Calculated properties

PET-OMat-S+D3(BJ) (machine-learned potential) predicts that K2ZrCl2I4 (C2/m) (remark: without LO-TO splitting) has a highest Γ-point phonon frequency of 311 cm-1. OFR2 predicts that TaRhPt intermetallic (P6₃/mmc) has a heat of formation of -0.6 eV atom⁻¹. PET-OMat-S (machine-learned potential) gives Nb₄Mn intermetallic (I4/m) a B_0 of 178 GPa. vdW-DF3-opt1 predicts that SbP₃O₄F₄ (P1) has a volume per atom of 16 Å³/atom.